First-principles data

At the WC level, a (112̄0) slab of MnBaP₂Se₈ [P3̄] (9.1 Å slab) shows an ionization energy of 5.24 eV.

According to HSE12, a (101̄1) slab of CoIr [R3̄m] (4.5 Å slab) (remark: doubtful: the cells may be in different spin or electronic states, so their differences needn't come from the stated change) has a magnetization M of 1.54 Bohr magnetons per atom.